- gas-phase reaction Pt(MeCp)(CH3)3 → Pt(MeCp)(CH3)2 + CH3: ωB97M-V//PBE0-D3(BJ) (remark: not checked against measurements) reaction enthalpy at 298 K 217.2 kJ mol⁻¹
- post-reaction complex for the gas-phase ligand metathesis WO2Cl2 + AlI3 → WO2ClI + AlClI2, 2S+1 = 1: ωB97X-D3(BJ) tungsten–chlorine distance for the bond that the reaction cleaves 2.76 Å, W-Cl Mayer bond order (bond broken by the reaction) 0.36, aluminum–iodine distance for the bond that the reaction cleaves 4.29 Å, Al-I Mayer bond order (bond broken by the reaction) 0.00, d(W–I) for the bond formed by the reaction 2.56 Å, Mayer bond order (MBO) of the W–I bond created during the reaction 1.31
- otherwise H-covered Si(001)-2×1, reaction AsH2* + H* → AsH* + H2(g) (elimination from an adsorbed fragment; the group's H leaves with the other site's H) at neighbouring atoms of two dimers in one row (Ge-AsH2 and Ge-H), 2.36 nm² cell: HSE06-D3(BJ)//r2SCAN+rVV10 (remark: not checked against measurements) reaction energy ΔEr to the isolated products 1.08 eV
- amorphous Ta2O5 with 4.7 OH/nm², HfCl4 adsorbed on a full inhibitor layer of trimethoxy(propyl)silane (bound by Si(nPr)(OMe)3 + H* → SiC5H13O2* + CH4O; 1.6 per nm²), less one molecule per cell,, in-plane cell area 1.27 nm²: r2SCAN+rVV10 (remark: not checked against measurements; one patch of a glass that a learned potential made; the slab has a lower form) molecular adsorption energy, E(surface + molecule) − E(surface) − E(molecule) -1.85 eV